Simulation summary

SG4 gives Sc_La (q = 0) in LaScAl4 (space group C2/m) (simulation box of 36 atoms) a density of states within about 0.4 eV of the Fermi level of 0.600 states/eV per atom. HSE06 predicts that CuMnSeTe (space group Cm) has a density of states within about 0.4 eV of the Fermi level of 0.365 states/eV per atom and a largest spin moment on one atom of 4.333 μB. MS-PBEl gives Ni_S (q = 0) (next to 1 Ni and 3 Rh) in Rh5NiS8 (space group I-4m2) (simulation box of 28 atoms) a density of states within about 0.4 eV of the Fermi level of 0.623 states/eV per atom. PBEsol predicts that Co_Ni (site 1 of 2) in FePdNi6 (space group P-6m2) (1 in every 18 substituted) has a density of states within about 0.4 eV of the Fermi level of 1.179 states/eV per atom, a spin polarisation near the Fermi level of -63.14 %, a net spin moment of the cell of 22.41 μB and a largest spin moment on one atom of 2.903 μB. HISS predicts that Pb_Au (next to 9 Au and 3 Sn) in Au5Sn (space group R32) (1 in every 20 substituted) (remark: doubtful) has a density of states within about 0.4 eV of the Fermi level of 0.217 states/eV per atom. PBEsol gives Ag_Ti (site 3 of 3) in Ta4Ti3C7 (space group R3m) (x_Ag = 11.1%) a density of states within about 0.4 eV of the Fermi level of 0.327 states/eV per atom. PBEsol predicts that Ta9Zn2Pd25 (space group Cm) (two solute atoms near each other) has a density of states within about 0.4 eV of the Fermi level of 0.447 states/eV per atom and an interaction energy of the pair (negative for attraction) of 0.458 eV. r²SCAN-L gives Hf substituting for Nb in NbRhCu4 (space group F-43m) (1 in 4) a density of states within about 0.4 eV of the Fermi level of 0.463 states/eV per atom. r2SCAN predicts that Al_Pt (q = 0) in CoPt2Al (space group P4/mmm) (simulation box of 32 atoms) has a density of states within about 0.4 eV of the Fermi level of 0.337 states/eV per atom, a spin polarisation near the Fermi level of -38.23 %, a net spin moment of the cell of 14.61 μB and a largest spin moment on one atom of 1.853 μB. HSE06 predicts that a neutral Cu vacancy in LaCu2O4 (space group I41/a) (28-atom cell) has a density of states within about 0.4 eV of the Fermi level of 0.002 states/eV per atom, a net spin moment of the cell of 1 μB and a largest spin moment on one atom of 0.686 μB. PBEsol predicts that Co substituting for Cu in YCuBC (space group P4/nmm) (1 in 8) has a density of states within about 0.4 eV of the Fermi level of 0.311 states/eV per atom. PBEsol predicts that Zr_Pd in PdCoO2 delafossite (1 in every 7 substituted) has a density of states within about 0.4 eV of the Fermi level of 0.303 states/eV per atom. SG4 predicts that Pd_i (q = 0) in YPd2Sn (space group P63/mmc) (simulation box of 32 atoms) has a density of states within about 0.4 eV of the Fermi level of 0.509 states/eV per atom. r2SCAN predicts that Ru_Fe in Sc2FeC2 (space group C2/m) (1 in every 6 substituted) has a density of states within about 0.4 eV of the Fermi level of 0.460 states/eV per atom, a spin polarisation near the Fermi level of -11.89 %, a net spin moment of the cell of 8.085 μB and a largest spin moment on one atom of 1.955 μB. HISS gives Hf5NbB4 (space group P4/m) a density of states within about 0.4 eV of the Fermi level of 0.568 states/eV per atom and an energy of mixing from Nb3B2 and Hf3B2 in the P4/mbm structure of -2.572 meV/atom. LDA predicts that Ge_Pd (site 1 of 2) in D022 NbPd3 (x_Ge = 6.67%) has a density of states within about 0.4 eV of the Fermi level of 0.569 states/eV per atom.